## CRe2 (space group P6_3/mmc)
r²SCAN results
net spin moment: 0.00 μ_B/atom

## Ir6N3Pt3Ti7 (space group Pm-3m)
r²SCAN results
net spin moment: 0.00 μ_B/atom